formula & system & functional & remark & result \\
\hline
amorphous SiOCN with 11% H (modelled as Si40O40N18C10H14) & reaction Si-C + H2 → Si-H + H-C of one molecule with one Si-C bond, at one 1.98 Å bond picked for a low transition state, with the attacked Si bonded to 2 O, 1 N and 1 C, and the leaving C to 2 H and 2 Si at angles of 97°, 109° and 140° to the bond & PBE0-D3(BJ) on r2SCAN+rVV10 geometries & the same calculation in r2SCAN+rVV10 missed its lab check on reaction energies; the glass is a bond-switching model & ΔE_rxn (vs. free molecule + empty glass, negative = favourable) -2.27 eV \\
reaction MoHCp2* → MoH(Cp)* + (Cp)* on Si-terminated hexagonal MoSi2(10-11) & - & r2SCAN+rVV10//rev-vdW-DF2 & this method puts whole depositions too far uphill; the surface itself rearranges & reaction energy for separately adsorbed reactants and products -0.64 eV \\
dimer-reconstructed Si(100)-(2×1) surface with each dimer atom capped by one F & etch step (*Ge)SiF3 + F2(g) → *GeF + SiF4(g) (F2 breaking the last Si-Ge back bond; once the site has reacted with 2 F2; Ge in place of two of the site's Si neighbours), A = 1.18 nm² per surface cell & HSE06-D3(BJ)//r2SCAN+rVV10 & not checked against measurements & overall reaction energy, separated reactants to separated products -6.66 eV \\
clean Ru(0001) & reaction Hf(NMe2)4 → C8H23HfN4* + H* (by C-H scission; Hf(NMe2)4 = tetrakis(dimethylamido)hafnium) at a full inhibitor layer of acetic acid (bound by AcOH → C2H3O2* + ½ H2; 7.6 per nm²), slab cell with a surface area of 1.57 nm² & optB88-vdW//r2SCAN+rVV10 & not checked against measurements; a product has no bond to the surface, and might desorb; the inhibitors move aside, over an unknown barrier & ΔE, separated reactants → adsorbed products 0.91 eV \\
splitting of SiF(CH₃)₂* into co-products SiFCH₃* and CH₃* on the (110) face of molybdenum & - & rev-vdW-DF2 & not checked against measurements & reaction energy for separately adsorbed reactants and products -0.28 eV \\
reaction W((CH3)3CN)(N(CH3)2)* → W((CH3)3CN)* + N(CH3)2* on W(110) & - & r2SCAN+rVV10//rev-vdW-DF2 & this method puts whole depositions too far uphill; a bond is so stretched that an adsorbate may be little more than its pieces; a ligand is bound by another atom than usual & reaction energy for separately adsorbed reactants and products 0.09 eV \\
amorphous Al₂O₃ with 7.2 OH/nm² & reaction O-H* + APTES → O-Si(OEt)2(C3H8N)* + EtOH (APTES = (3-aminopropyl)triethoxysilane), slab cell with a surface area of 1.11 nm² & ωB97M-V//r2SCAN+rVV10 & not checked against measurements; one patch of a glass that a learned potential made; the slab has a lower form & ΔE, separated reactants → adsorbed products -2.83 eV; overall reaction energy, separated reactants to separated products -1.83 eV; ΔE_rxn (separated reactants → separated products, surface annealed) -2.10 eV; E_des of the gaseous product 1.00 eV \\
a-Si₃N₄ surface bearing 4.3 NH₂ groups and 4.3 NH groups per nm² & reaction N-H* + MoOF4 → N-MoOF3* + HF at a full inhibitor layer of acetic acid (bound by AcOH + NH2* → C2H3O2* + NH3; 4.3 per nm²), slab cell with a surface area of 1.16 nm² & rev-vdW-DF2//r2SCAN+rVV10 & not checked against measurements; its edge-sharing tetrahedra may be unusually reactive; one patch of a glass that a learned potential made; the slab has a lower form & ΔE, separated reactants → adsorbed products -0.48 eV; overall reaction energy, separated reactants to separated products 0.05 eV \\
loss of one Cl atom from adsorbed Nb(CH₃)₂Cl₂ to the surface, forming Nb(CH₃)₂Cl* and Cl*, on Si-terminated NbSi₂(101̄2) & - & RPBE//rev-vdW-DF2 & this method puts whole depositions too far uphill; the surface itself rearranges & reaction energy for separately adsorbed reactants and products -0.68 eV \\
the reaction CH2CHCH2* + O* → CH2CHCH* + OH* on Co(0001) & - & r2SCAN+rVV10//rev-vdW-DF2 & not checked against measurements & reaction energy for separately adsorbed reactants and products 0.22 eV \\
surface reaction NH* + O* → OH* + N* on the Al-terminated RuAl(100) surface & - & r2SCAN+rVV10//rev-vdW-DF2 & not checked against measurements & reaction energy for separately adsorbed reactants and products 0.21 eV \\
amorphous WO3 with 4.1 OH per nm² (a model of tungsten's native oxide) & reaction RuCp2 → Ru(C5H5)* + C5H5* (RuCp2 = bis(cyclopentadienyl)ruthenium), 1.46 nm² cell & HSE06-D3(BJ)//r2SCAN+rVV10 & not checked against measurements; one patch of a glass that a learned potential made & ΔE, separated reactants → adsorbed products 1.99 eV \\
the reaction tmeda* + O* → CH3N(CH3)CH2CHN(CH3)CH3* + OH* on Ni(111) & tmeda: tetramethylethylenediamine & RPBE//rev-vdW-DF2 & not checked against measurements & reaction energy for separately adsorbed reactants and products 0.19 eV \\
fluorine-passivated β-Ga₂O₃(010) with 11.6 fluorine atoms per nm² & ligand transfer F* + BCl3 → Cl* + BFCl2, which hands Cl to a top Ga atom (originally bonded to 3 F and 2 O; already with 2 Cl in place of as many F), A = 1.37 nm² per surface cell & rev-vdW-DF2//r2SCAN+rVV10 & not checked against measurements; the ligand ends on another atom; the surface is metastable, as it has a lower form & overall reaction energy, separated reactants to separated products -0.89 eV \\
dissociation of adsorbed SiH₂F into SiH₂* and F* on Si-terminated C54 TiSi₂(111) & - & RPBE//rev-vdW-DF2 & not checked against measurements & reaction energy for separately adsorbed reactants and products -0.06 eV \\
amorphous TiO₂ with 4.1 OH/nm² & reaction [C4H10O3P]H* + Hf(NMe2)4 → [C4H10O3P]Hf(NMe2)3* + HNMe2 (Hf(NMe2)4 = tetrakis(dimethylamido)hafnium) at a full inhibitor layer of butylphosphonic acid (bound by BuPO3H2 + OH* → PC4H10O3* + H2O; 3.4 per nm²), slab cell with a surface area of 1.46 nm² & HSE06-D3(BJ)//r2SCAN+rVV10 & not checked against measurements; one patch of a glass that a learned potential made; the separated products may be too high & overall reaction energy, separated reactants to separated products -1.68 eV \\